Calculated properties

A Ga atom (bonded to 5 O; 2.34 Å from the defect) at interstitial H (charge +1; as a hydroxyl; nearest metals Ga at 2.3 Å, In at 2.6 Å, Ga at 2.6 Å, Zn at 2.7 Å and Ga at 2.9 Å) in InGaZnO₄ in the amorphous state was studied in r2SCAN (remark: such values missed their lab check; a learned potential made the glass), where its ⁷¹Ga quadrupolar coupling constant C_Q equals -11.5 MHz and its electric-field-gradient (EFG) asymmetry η equals 0.51.
Within r2SCAN, a Ga atom (bonded to 4 O at 1.85 to 1.88 Å) in amorphous mixed oxide of indium, gallium and zinc in the atomic proportions 1:3:2 (non-defective cell, melt-quench realization 5) (remark: such values missed their lab check; a learned potential made the glass; the sign means little, as η is near 1) is found to have a ⁷¹Ga quadrupolar coupling constant C_Q of 11.9 MHz and an electric-field-gradient (EFG) asymmetry η of 0.92.
Within r2SCAN with semicore states, a Ga atom (bonded to 4 O at 1.84 to 1.88 Å) in amorphous mixed oxide of indium, gallium and zinc in the atomic proportions 5:1:3 (non-defective cell, melt-quench realization 4) (remark: such values missed their lab check; a learned potential made the glass) is found to have a ⁷¹Ga quadrupolar coupling constant C_Q of 20.1 MHz.
Within LAK on r2SCAN geometries, a Ga atom (bonded to 5 O; 3.78 Å from the defect) at an O vacancy (charge +2; the missing O was bonded to 2 In and 1 Ga; nearest metals Ga at 2.1 Å, In at 2.4 Å, In at 2.7 Å, Ga at 3.0 Å and Ga at 3.4 Å) in a-In-Ga-O (cation ratio In:Ga = 1:2) (remark: such values missed their lab check; a learned potential made the glass) is found to have a ⁷¹Ga quadrupolar coupling constant C_Q of 18.8 MHz.
Within LAK on r2SCAN geometries, a Ga atom (bonded to 4 O at 1.85 to 1.91 Å) in amorphous In-Ga-Zn oxide (In:Ga:Zn = 1:2:1) (defect-free, quenched sample 3) (remark: such values missed their lab check; a learned potential made the glass) is found to have a ⁷¹Ga quadrupolar coupling constant C_Q of 18.9 MHz.
A Ga atom (with a share of the trapped electrons; neighbours O at 1.82, 1.89 and 1.89 Å; nearest metal Ga at 2.52 Å; 1.57 Å from the defect) at an O vacancy (charge 0; the missing O was bonded to 2 Ga and 1 Zn; nearest metals Ga at 1.5 Å, Ga at 1.6 Å, Zn at 2.0 Å, Zn at 2.7 Å and Zn at 3.6 Å) in a-Ga-Zn-O (cation ratio Ga:Zn = 1:2) was studied in LAK on r2SCAN geometries (remark: such values missed their lab check; a learned potential made the glass), where its ⁷¹Ga quadrupolar coupling constant C_Q equals -14.1 MHz and its electric-field-gradient (EFG) asymmetry η equals 0.71.
Within LAK on r2SCAN geometries, a Ga atom (bonded to 4 O; 3.45 Å from the defect) at an O vacancy (charge +2; the missing O was bonded to 2 In and 1 Ga; nearest metals In at 2.3 Å, In at 2.4 Å, Ga at 2.6 Å, Zn at 3.4 Å and Ga at 3.5 Å) in amorphous mixed oxide of indium, gallium and zinc in the atomic proportions 3:1:2 (remark: such values missed their lab check; a learned potential made the glass) is found to have a ⁷¹Ga quadrupolar coupling constant C_Q of -18.3 MHz.
A Ga atom (bonded to 4 O; 3.71 Å from the defect) at interstitial H (charge -1; as H on metal; nearest metals In at 1.7 Å, Ga at 2.5 Å, Ga at 2.6 Å, Ga at 3.3 Å and Ga at 3.3 Å) in amorphous In-Ga-Zn oxide (In:Ga:Zn = 2:2:1) was studied in LAK on r2SCAN geometries (remark: such values missed their lab check; a learned potential made the glass; the structure isn't a minimum in HSE06; usually not the lowest form at this charge), where its ⁷¹Ga quadrupolar coupling constant C_Q equals -21.2 MHz.
Within HSE06 on r2SCAN geometries, a Ga atom (bonded to 5 O at 1.87 to 2.06 Å) in amorphous In-Ga-Zn oxide (In:Ga:Zn = 1:3:6) (defect-free, quenched sample 4) (remark: such values missed their lab check; a learned potential made the glass) is found to have a ⁷¹Ga quadrupolar coupling constant C_Q of 15.9 MHz.
Within r2SCAN, a Ga atom (bonded to 6 O at 1.87 to 2.33 Å) in amorphous In-Ga oxide (In:Ga = 1:1) (defect-free, quenched sample 4) (remark: such values missed their lab check; a learned potential made the glass; the sign means little, as η is near 1) is found to have a ⁷¹Ga quadrupolar coupling constant C_Q of 15.3 MHz and an electric-field-gradient (EFG) asymmetry η of 0.91.
Within HSE06 on r2SCAN geometries, a Ga atom (with a share of the trapped electrons; neighbours O at 1.87, 1.91 and 1.95 Å; nearest metal Ga at 2.52 Å; 1.26 Å from the defect) at an O vacancy (charge 0; the missing O was bonded to 3 Ga; nearest metals Ga at 1.3 Å, Ga at 1.7 Å, Ga at 2.4 Å, Ga at 3.3 Å and Ga at 3.7 Å) in Ga₂O₃ in the amorphous state (remark: such values missed their lab check; a learned potential made the glass; the sign means little, as η is near 1) is found to have a ⁷¹Ga quadrupolar coupling constant C_Q of 25.5 MHz and an electric-field-gradient (EFG) asymmetry η of 0.96.
Within r2SCAN, a Ga atom (bonded to 5 O; 3.73 Å from the defect) at an O vacancy holding one H (charge -1; as H on metal; the missing O was bonded to 1 In and 2 Zn; nearest metals Zn at 1.6 Å, Zn at 1.9 Å, In at 2.0 Å, Zn at 3.0 Å and Zn at 3.1 Å) in amorphous mixed oxide of indium, gallium and zinc in the atomic proportions 1:1:2 (remark: such values missed their lab check; a learned potential made the glass; it may ionize in a larger cell; metals trap two of the electrons, and in HSE06 such forms are almost never as stable as charge +1) is found to have a ⁷¹Ga quadrupolar coupling constant C_Q of -28.1 MHz and an electric-field-gradient (EFG) asymmetry η of 0.53.
Within LAK on r2SCAN geometries, a Ga atom (bonded to 5 O; 3.11 Å from the defect) at an O vacancy holding two H (charge 0; as two H on metals; the missing O was bonded to 1 In and 2 Ga; nearest metals Ga at 1.8 Å, In at 2.1 Å, Ga at 2.5 Å, Zn at 3.3 Å and Ga at 3.4 Å) in amorphous mixed oxide of indium, gallium and zinc in the atomic proportions 2:3:1 (remark: such values missed their lab check; a learned potential made the glass) is found to have a ⁷¹Ga quadrupolar coupling constant C_Q of -21.5 MHz.
A Ga atom (bonded to 4 O; to 5 O without the defect; 2.31 Å from the defect) at an O vacancy (charge 0; the missing O was bonded to 3 Ga; nearest metals Ga at 1.4 Å, Ga at 1.6 Å, Ga at 2.3 Å, Zn at 3.2 Å and Ga at 3.3 Å) in amorphous Ga-Zn oxide (Ga:Zn = 2:1) was studied in r2SCAN (remark: such values missed their lab check; a learned potential made the glass; the sign means little, as η is near 1), where its ⁷¹Ga quadrupolar coupling constant C_Q equals 14.2 MHz and its electric-field-gradient (EFG) asymmetry η equals 0.90.
Within r2SCAN with semicore states, a Ga atom (bonded to 4 O at 1.80 to 1.89 Å) in a-In-Ga-O (cation ratio In:Ga = 1:5) (non-defective cell, melt-quench realization 1) (remark: such values missed their lab check; a learned potential made the glass) is found to have a ⁷¹Ga quadrupolar coupling constant C_Q of 22.7 MHz.
Within r2SCAN with semicore states, a Ga atom (bonded to 5 O at 1.89 to 2.08 Å) in amorphous mixed oxide of indium, gallium and zinc in the atomic proportions 2:1:2 (non-defective cell, melt-quench realization 2) (remark: such values missed their lab check; a learned potential made the glass) is found to have a ⁷¹Ga quadrupolar coupling constant C_Q of 15.2 MHz.